DFT results

| Compound | System | Functional | Remark | Isotropic 29Si hyperfine splitting constant of the atom bearing the most spin density, in the +1 charge state [MHz] |
|---|---|---|---|---|
| Si on C's site near the interface of nitrided SiO2 on the polar faces of 4H-SiC | 5.8 Å into the 4H-SiC from interface 2, the C face, (000-1), of 4H-SiC against nitrided SiO2, at a site bonded to 4 Si | HSE06 | one site in one model; this method missed its lab check | -1.6 |